{"formula": "BiSbSeTe2", "sg": "#12", "case": "two-dimensional crystal, 2 layers", "xc": "PBE+D3(BJ)", "ionization energy [eV]": 4.87}
{"formula": "Li2SbNbO6", "sg": "Amm2", "case": "(010) surface, 13.3 Å film", "xc": "DFT-PBEsol", "ionization energy [eV]": 7.67}
{"formula": "CaMgO4 (001)", "sg": "#14", "case": "5.2 Å film", "xc": "HSE06@PBE", "ionization energy [eV]": 6.03}
{"formula": "monoclinic HfO2 (001)", "sg": "#14", "case": "5.2 Å film", "xc": "LAK", "ionization energy [eV]": 7.56}
{"formula": "4H-Ge (0001)", "sg": "#194", "case": "20.0 Å film, hydrogen-capped", "xc": "RPBE", "ionization energy [eV]": 4.16}
{"formula": "SnSiO4 (010)", "sg": "#65", "case": "9.7 Å film", "xc": "DFT-PBEsol", "ionization energy [eV]": 7.04}
{"formula": "zinc-blende AlN (110)", "case": "10.9 Å film", "xc": "RPBE", "ionization energy [eV]": 5.48, "lab value": "AlN (P63mc): ionisation energy 9.5 eV (air-exposed epitaxial film, unchanged after sputter and anneal, synchrotron ARUPS)"}
{"formula": "Hf2Zr3S10", "sg": "C2/m", "case": "sheet, 1 layer", "xc": "DFT-r2SCAN", "ionization energy [eV]": 6.75}